Simulation summary

r2SCAN meta-GGA gives HfZn2As2I2 [P-3m1] a net spin moment of 0.0 μ_B/atom.

optB86b-vdW predicts that AlSiTe [R3̄m] has a net spin moment of 0.0 μ_B/atom.

r2SCAN meta-GGA predicts that B₄₈Nd₇Th [Pm3̄m] (remark: 4f moments left out) has a net spin moment of 0.0 μ_B/atom.

r2SCAN meta-GGA gives zircon-type ScAsO4 [I41/amd] a net spin moment of 0.0 μ_B/atom.